Computed values

When the reaction In-O + CH3OH → In-OCH3 + H-O of one molecule with one In-O bond in In₂O₃ (amorphous) (one representative 2.16 Å bond, the attacked indium having 6 O neighbours and the leaving O having 4 In neighbours at 100°, 110° and 127° from the bond, before exposure to the molecule) is calculated with r2SCAN+rVV10 (remark: a learned potential made the glass), the Bader effective charge of the In being attacked is 1.92 e and the Bader charge q(O) of the leaving atom is -1.28 e.